DFT results

LAK on r2SCAN geometries predicts that an In atom (neighbours O at 2.04, 2.11, 2.18, 2.21 and 2.23 Å; nearest metal Zn at 3.03 Å; 4.99 Å from the defect) at an O vacancy (charge +1; the missing O was bonded to 3 In; nearest metals In at 2.1 Å, In at 2.2 Å, In at 2.3 Å, Zn at 2.9 Å and Ga at 3.4 Å) in non-crystalline InGaZnO4 formed by cooling at 3 kelvin per picosecond (remark: a learned potential made the glass; this form is never the stable one in HSE06) has an integrated s spin density within the atom's PAW sphere of 0.008 electrons, a spin-up minus spin-down p occupancy of the atom's PAW sphere of 0.005 electrons and a nd↑ − nd↓ in the atom's PAW sphere of 0.001 electrons.